At the rev-vdW-DF2//r2SCAN+rVV10 level, the reaction O-H* + InMe2(dmp) → O-InMe(dmp)* + CH4 (first ligand exchange; dmp = 3-dimethylaminopropyl) on α-cristobalite SiO2(101) with a single-silanol density of 4.9 nm⁻² (simulation box cross-sectional area: 1.63 nm2) (remark: r2SCAN+rVV10 missed its lab check on barriers) shows an activation barrier (from the adsorbed state) of 0.55 eV, a transition-state energy (relative to the separated reactants) of -0.15 eV and a reverse barrier (from the adsorbed products) of 1.26 eV.